Computed values

Formula; Space group; Functional; Formation energy [eV/atom]
PbLuMn2Te8; P4mm; DFT-PBEsol; -0.31